{"compound": "CoAl3", "space_group": "P4/mmm", "system": "(110) surface, 7.8 Å film", "method": "DFT (LDA)", "E_vac − EF [eV]": 4.71}
{"compound": "AuBe(001) slab", "space_group": "P213", "system": "9.3 Å film", "method": "RPBE", "E_vac − EF [eV]": 4.08}